First-principles data

* Co2 Pt3 (Fmmm, #69): r2SCAN bulk modulus K 236 GPa
* As2 Bi1 Ga4 P1 (P-42m, #111): SG4 bulk modulus K 63 GPa
* Y2Co2Ga (C2/c): MACE-MPA-0 (machine-learned potential) bulk modulus K 86 GPa
* WInO4 (Cmmm): PBEsol bulk modulus K 200 GPa
* C1 In1 Zr3 (Pm-3m, #221): PBEsol bulk modulus K 144 GPa
* MoFe2Co2 (P-1): PBEsol bulk modulus K 235 GPa
* ordered Mg0.5Zn0.5Sc2Se4 (F-43m, #216): PET-MAD-S 1.6 (machine-learned potential) bulk modulus K 62 GPa
* Ag1 Hf1 Zn1 (P-62m, #189): r2SCAN bulk modulus K 118 GPa
* ordered Ba0.25Sr0.75O2 (Fmmm, #69): SevenNet-l3i5 (machine-learned potential) bulk modulus K 62 GPa
* Co1 Ru5 Ta2 (P4/mmm, #123): HSE06 bulk modulus K 305 GPa
* ordered Ta1.5Nb1.5W2Mo2 (Cmmm, #65): PET-MAD-S 1.6 (machine-learned potential) bulk modulus K 169 GPa
* Be1 Cd4 S5 (I-4, #82): PET-OMAD-S+D3(BJ) (machine-learned potential) bulk modulus K 70 GPa